r2SCAN+rVV10 predicts that TiN(111), with a full layer of O in the places of the next N, after adsorbing 6.5 Cl per nm² (0.93 nm² cell) (remark: a rebuilt layer, which a real surface needn't reach; from a provisional projection) has a mean Cl-Ti ICOHP for added Cl bonded to 1 Ti of -5.00 eV and an average Cl–Ti ICOBI of added Cl atoms coordinated to 1 Ti of 1.08.